DFT results

- gallium aluminum arsenide Ga3AlAs4 in P3m1, No. 156, neutral As vacancy (site 1 of 4), 32-atom cell: PBE (remark: doubtful: the moment doesn't fit the electron count, so bands are partly filled on this k-mesh) net spin magnetic moment per cell 0.667 μB, max. atomic spin moment ms 0.038 μB
- GaAlN2 in Cm, neutral Ga vacancy (site 2 of 3), 36-atom cell: PBEsol net spin magnetic moment per cell 3 μB, max. atomic spin moment ms 0.415 μB
- zinc-blende CdSe in F-43m, neutral Cd vacancy, 32-atom cell: PBE+D3 (remark: doubtful) net spin magnetic moment per cell 0.498 μB, max. atomic spin moment ms 0.033 μB
- germanium nitride in I-43d, No. 220, neutral N interstitial, 28-atom cell: PBE+D3 net spin magnetic moment per cell 1 μB, max. atomic spin moment ms 0.305 μB
- LiGaSe2 in Pna21, Br substituting for Se (site 1 of 2), 1 in 16: revTPSS net spin magnetic moment per cell 1 μB, max. atomic spin moment ms 0.262 μB
- Al1 In2 N2 P1 in Cm, No. 8, neutral Al vacancy (next to 1 N), 36-atom cell: r²SCAN (remark: doubtful) net spin magnetic moment per cell 1.002 μB
- CFTS in Fmm2, No. 42, Ga atom occupying a Sn lattice site, 1 in 4: PBEsol (remark: doubtful) net spin magnetic moment per cell 0.114 μB, max. atomic spin moment ms 2.921 μB
- hexagonal gadolinium oxide, N atom occupying an O lattice site (4-fold site), 16.7% N: LDA net spin magnetic moment per cell 27 μB, max. atomic spin moment ms 6.776 μB
- Ge3 N8 Si3 in P-6, No. 174, neutral Si vacancy, 28-atom cell: PBEsol (remark: doubtful: the moment doesn't fit the electron count, so bands are partly filled on this k-mesh) net spin magnetic moment per cell 3.335 μB, max. atomic spin moment ms 0.604 μB
- Br1 Cl1 Li2 in Imma, No. 74, Se atom occupying a Br lattice site (site 1 of 2), 1 in 8: WC net spin magnetic moment per cell 1 μB, max. atomic spin moment ms 0.664 μB
- lithium iridium rhenium oxide Li2IrReO6 in R-3, No. 148, Zn atom occupying a Li lattice site, 12.5% Zn: PBEsol (remark: doubtful) net spin magnetic moment per cell 0.374 μB, max. atomic spin moment ms 0.057 μB
- zirconium titanium oxide ZrTi3O8 in C222, No. 21, neutral O vacancy (site 1 of 3), 36-atom cell: optB88-vdW (remark: doubtful: the moment doesn't fit the electron count, so bands are partly filled on this k-mesh) net spin magnetic moment per cell 1.332 μB, max. atomic spin moment ms 0.151 μB